Simulation summary

When the cubic MgAgBi (110) surface (space group F-43m, #216) (film thickness 21.1 Å) is calculated with r²SCAN, the DOS near E<sub>F</sub> (about ±0.2 eV) is 0.148 states/eV per atom.
When tetragonal RbKNaReO<sub>4</sub> (space group I-4, #82) is calculated with PBEsol, the mean high-frequency relative permittivity is 3.247 and the direction-averaged n(0) is 1.802.
When the tetragonal ZrCoBC (100) surface (space group P4/nmm, #129) (film thickness 8.4 Å) is calculated with HSE06, the DOS near E<sub>F</sub> (about ±0.2 eV) is 0.239 states/eV per atom.
We ran PBEsol on Ni<sub>Pt</sub><sup>×</sup> in tetragonal Fe<sub>2</sub>CoPt<sub>2</sub>Ni<sub>3</sub> (space group P4mm, #99) (periodic cell with 32 atoms) and found that its DOS near E<sub>F</sub> (about ±0.4 eV) is 0.917 states/eV per atom, its spin polarization around the Fermi energy is -52.94 %, its net spin magnetic moment per cell is 40.82 Bohr magnetons and its largest local spin magnetic moment μ<sub>spin</sub> is 2.987 Bohr magnetons.
When Ga3BN4 (space group P-43m) is calculated with PBEsol+D3, the formation energy referenced to the F-43m phases of GaN and BN is 196.7 meV per atom.
When monoclinic Ni<sub>2</sub>Zr<sub>3</sub>Ge<sub>4</sub> (space group C2/m, #12) is calculated with PBEsol, the atomic volume is 16 Å^3/atom.
When V<sub>Cu</sub><sup>×</sup> in rhombohedral AgCu<sub>2</sub>Al<sub>4</sub> (space group R-3m, #166) (relative to the pure elements, supercell of 28 atoms) is calculated with HSE06 (remark: doubtful: it includes the strain energy of another functional's geometry), the formation enthalpy is 0.9 eV.
We ran vdW-DF3-opt1 on Sb<sub>Sn</sub> (site 4 of 6) in monoclinic ordered Sn<sub>0.5</sub>Ge<sub>0.25</sub>Si<sub>0.25</sub> (space group Pm, #6) (sublattice concentration 1/12) (remark: doubtful: it includes the strain energy of another functional's geometry) and found that its substitution energy is 0.5 eV.
We ran HSE06 on Sc<sub>Zr</sub><sup>×</sup> in tetragonal ScZrSi (space group P4/nmm, #129) (periodic cell with 24 atoms) and found that its DOS near E<sub>F</sub> (about ±0.4 eV) is 0.485 states/eV per atom.
We ran BEEF-vdW on a (100) film of ZrPd2Al5 (about 10 Å thick (on the ordered crystal's own axes)) and found that its DOS near E<sub>F</sub> (about ±0.2 eV) is 0.380 states/eV per atom.
We ran r²SCAN on In<sub>Ta</sub> in C15 TaV<sub>2</sub> (sublattice concentration 1/8) and found that its unit-cell edge length a is 7.126 Å, its mean dopant-site bond length (CN = 16) is 3.047 Å and its change in average atomic volume is 1.030 %.
When Si<sub>Ge</sub><sup>×</sup> (site 2 of 5) in monoclinic ordered Si<sub>0.5</sub>Ge<sub>2.5</sub>N<sub>4</sub> (space group Pm, #6) (periodic cell with 28 atoms) is calculated with r²SCAN, the average nearest-neighbor outward relaxation at the defect site is -0.082 Å and the largest atomic shift in the host crystal is 0.090 Å.
We ran r²SCAN on O<sub>C</sub> in tetragonal Hf<sub>3</sub>NbCN<sub>2</sub> (space group I4mm, #107) (sublattice concentration 1/5) and found that its DOS near E<sub>F</sub> (about ±0.4 eV) is 0.406 states/eV per atom.
When orthorhombic RuCo<sub>4</sub>NiCu<sub>2</sub> (space group Immm, #71) is calculated with r²SCAN, the density ρ is 9.411 g cm⁻³, the mean distance to the closest neighbouring atom is 2.497 Å, the unit-cell edge length a is 4.995 Å, the length of lattice vector b is 5.011 Å, the c is 7.368 Å and the Ni–neighbour distance averaged over the 12 closest atoms is 2.536 Å.
We ran HISS on tetragonal NdIrSi<sub>3</sub> (space group I4mm, #107) and found that its DOS near E<sub>F</sub> (about ±0.4 eV) is 0.219 states/eV per atom, its spin polarization around the Fermi energy is 0.35 % and its largest local spin magnetic moment μ<sub>spin</sub> is 3.016 Bohr magnetons.
We ran HSE12s on Fe<sub>Ru</sub> in hcp Ru (sublattice concentration 1/36) (remark: doubtful: the cells may be in different spin or electronic states, so their differences needn't come from the stated change) and found that its DOS near E<sub>F</sub> (about ±0.4 eV) is 0.580 states/eV per atom, its spin polarization around the Fermi energy is -1.90 % and its net spin magnetic moment per cell is 0.464 Bohr magnetons.
We ran r2SCAN+SOC on Ga<sub>Si</sub> in cubic U<sub>4</sub>Re<sub>7</sub>Si<sub>6</sub> (space group Im-3m, #229) (sublattice concentration 1/12) and found that its DOS near E<sub>F</sub> (about ±0.4 eV) is 0.827 states/eV per atom.
When P<sub>N</sub> (site 1 of 4) in monoclinic Y<sub>3</sub>Sc<sub>5</sub>N<sub>8</sub> (space group C2/m, #12) (sublattice concentration 1/16) is calculated with HISS, the calculated largest energy gap near the Fermi level is 1.207 eV and the calculated ε(lowest unoccupied) − ε(highest occupied) is 1.207 eV.
We ran HISS on the (100) surface of MgGaNO (space group Pca21) (14.0 Å film) and found that its calculated E<sub>g</sub> (direct) is 3.681 eV.
We ran r2SCAN+rVV10 on O<sub>C</sub> in monoclinic Ti<sub>3</sub>TaC (space group C2/m, #12) (sublattice concentration 1/6) and found that its substitution energy is -4.0 eV.
When the (111) surface of Sc2Ni6B (space group Fm-3m) (17.3 Å film) is calculated with r²SCAN, the DOS near E<sub>F</sub> (about ±0.2 eV) is 0.476 states/eV per atom.
We ran PBEsol on a thin film exposing the (001) face of SrNi<sub>4</sub>P<sub>2</sub> (roughly 9 angstroms thick, using the ordered phase's crystallographic axes, outermost strontium atoms replaced by zirconium) and found that its mean distance to the closest neighbouring atom is 2.316 Å, its vertical height h between the lowest and highest atoms is 7.043 Å and its separation between a replacement atom and the closest atom in the rest of the thin film is 2.641 Å.
We ran PBEsol on Zn<sub>Ag</sub> in tetragonal SrAgSi (space group I-4m2, #119) (sublattice concentration 1/10) and found that its DOS near E<sub>F</sub> (about ±0.4 eV) is 0.530 states/eV per atom.
When rhombohedral ScInMn<sub>2</sub>O<sub>6</sub> (space group R3, #146) is calculated with GAM, the largest local spin magnetic moment μ<sub>spin</sub> is 4.264 Bohr magnetons.
We ran r2SCAN+D3(BJ)-ATM on V<sub>Po</sub><sup>×</sup> in rhombohedral La<sub>2</sub>PoH<sub>4</sub> (space group R-3m, #166) (relative to the pure elements, supercell of 49 atoms) and found that its formation enthalpy is 3.5 eV.
When the rhombohedral ordered Ga<sub>0.8</sub>Al<sub>0.2</sub>P (11-20) surface (space group R3m, #160) (film thickness 5.8 Å) is calculated with AM05 (remark: doubtful: it includes the strain energy of another functional's geometry), the E<sub>surf</sub> is 0.9 J/m².
When trigonal BaTiAs<sub>2</sub>O<sub>8</sub> (space group P-3, #147) is calculated with r²SCAN, the enthalpy of formation is -2.3 eV atom⁻¹.
We ran vdW-DF3-opt2 on hexagonal Mg<sub>3</sub>PdAl<sub>3</sub>SnGe (space group P-6, #174) and found that its DOS near E<sub>F</sub> (about ±0.4 eV) is 0.259 states/eV per atom and its formation energy referenced to the P-62m phases of Mg<sub>3</sub>PdAl<sub>3</sub>Ge<sub>2</sub> and Mg<sub>3</sub>PdAl<sub>3</sub>Sn<sub>2</sub> is 7.715 meV per atom.
We ran SG4 on the (110) surface of CaNiGa2 (space group Cmcm) (3.7 Å film) (remark: doubtful) and found that its DOS near E<sub>F</sub> (about ±0.2 eV) is 0.586 states/eV per atom.
When the hexagonal SrGaSi (11-20) surface (space group P-6m2, #187) (film thickness 16.6 Å) is calculated with HSE06 (remark: doubtful: it includes the strain energy of another functional's geometry), the E<sub>surf</sub> is 0.8 J/m².
We ran rSCAN on orthorhombic CsPbIBr<sub>2</sub> (space group Cmc2<sub>1</sub>, #36) (remark: doubtful: it includes the strain energy of another functional's geometry) and found that its formation energy referenced to the Cmcm phases of CsPbI<sub>3</sub> and CsPbBr<sub>3</sub> is 4.317 meV per atom.
We ran PBEsol on the (110) surface of Y5PdCu4 (space group P4/mmm) (7.3 Å film) and found that its calculated band gap is 0.0 eV.